First-principles data

MACE-MPA-0 (machine-learned potential) predicts that CrMn₃Mo₂ [R3̄m, No. 166] ((0001) in-plane biaxial strain of +1%) has an E_strain of 2.651 meV/atom and a mean in-plane stress σ∥ (positive = tensile) of 3.227 GPa.